Simulation summary

* Ga<sub>2</sub>Al<sub>2</sub>As<sub>3</sub>Sb in Cm, neutral point defect V<sub>Ga</sub> (site 1 of 4), 48-atom host supercell: PBEsol (remark: doubtful: the moment doesn't fit the electron count, so bands are partly filled on this k-mesh) total magnetization of the cell 0.585 μB, largest local spin magnetic moment μ<sub>spin</sub> 0.076 μB
* GdNiBi in F-43m, neutral O interstitial, 24-atom cell: SOGGA total magnetization of the cell 56 μB, largest local spin magnetic moment μ<sub>spin</sub> 6.813 μB
* α-cristobalite GeO<sub>2</sub>, point defect Rh<sub>Ge</sub>, 1 out of 8: PBEsol total magnetization of the cell 1 μB, largest local spin magnetic moment μ<sub>spin</sub> 0.609 μB
* beta-FeSi<sub>2</sub>, point defect Zn<sub>Si</sub> (site 1 of 2), 1 out of 16: PBEsol (remark: doubtful) total magnetization of the cell 0.449 μB, largest local spin magnetic moment μ<sub>spin</sub> 0.233 μB
* BaFe2P2O8 in R-3, Sb substituting for P, 1 in 8: PBEsol total magnetization of the cell 32 μB, largest local spin magnetic moment μ<sub>spin</sub> 3.487 μB
* Sc<sub>2</sub>Mn<sub>2</sub>O<sub>7</sub> in Fd-3m, point defect Re<sub>Mn</sub>, 1 out of 8: r²SCAN total magnetization of the cell 24 μB, largest local spin magnetic moment μ<sub>spin</sub> 2.771 μB
* ScInAl<sub>2</sub>N<sub>4</sub> in Pmm2, neutral point defect V<sub>In</sub>, 32-atom host supercell: WC (remark: doubtful) total magnetization of the cell 0.276 μB, largest local spin magnetic moment μ<sub>spin</sub> 0.018 μB
* stannite Cu<sub>2</sub>CoSnS<sub>4</sub>, point defect Pb<sub>Cu</sub>, 1 out of 8: r²SCAN (remark: doubtful) total magnetization of the cell 0.003 μB, largest local spin magnetic moment μ<sub>spin</sub> 2.242 μB
* Al<sub>6</sub>P<sub>3</sub>As<sub>2</sub>Sb in Pm, point defect Pb<sub>Al</sub> (site 6 of 6), 1 out of 12: r²SCAN (remark: doubtful) total magnetization of the cell 0.334 μB, largest local spin magnetic moment μ<sub>spin</sub> 0.040 μB
* LaCu<sub>2</sub>BiO<sub>2</sub>Se<sub>2</sub> in P4mm, point defect As<sub>Se</sub> (site 2 of 2), 1 out of 8: PBEsol (remark: doubtful) total magnetization of the cell 0.307 μB, largest local spin magnetic moment μ<sub>spin</sub> 0.035 μB
* double perovskite Cs<sub>2</sub>NaCeCl<sub>6</sub>, point defect Rb<sub>Cs</sub>, 1 out of 8: r²SCAN total magnetization of the cell 4 μB, largest local spin magnetic moment μ<sub>spin</sub> 0.989 μB
* HfZrVS<sub>6</sub>, point defect In<sub>V</sub> in a sheet, 1 out of 4: PBEsol total magnetization of the cell 2.007 μB, largest local spin magnetic moment μ<sub>spin</sub> 0.703 μB
* NaLi<sub>2</sub>BiBr<sub>6</sub> in R3, neutral point defect V<sub>Br</sub> (site 2 of 2), 40-atom host supercell: TASK total magnetization of the cell 0.996 μB, largest local spin magnetic moment μ<sub>spin</sub> 0.474 μB
* KNaPdSe<sub>2</sub> in Cmc2<sub>1</sub>, point defect Fe<sub>Pd</sub>, 1 out of 6: r2SCAN+rVV10 total magnetization of the cell 4 μB, largest local spin magnetic moment μ<sub>spin</sub> 3.462 μB
* Lu2Si2O7 in C2/m, Be substituting for Si, 1 in 6: r²SCAN total magnetization of the cell 2 μB, largest local spin magnetic moment μ<sub>spin</sub> 0.574 μB
* Ag<sub>3</sub>CuF<sub>8</sub> in R-3m, neutral point defect V<sub>F</sub> (2-fold site), 24-atom host supercell: PBEsol (remark: doubtful) total magnetization of the cell 0.238 μB, largest local spin magnetic moment μ<sub>spin</sub> 0.657 μB